r2SCAN run on KSiP (P6_3mc) finished: density = 2.27 g/cm³, energy above competing phases = 189 meV/atom, cohesive energy = 3.29 eV/atom
r²SCAN, of the electrons alone, at long wavelengths run on CaMg(PO4)F (C2/c) finished: refractive index = 1.619, birefringence = 0.032 [measured: refractive index = 1.594 (isokite, at 589 nm, monoclinic)]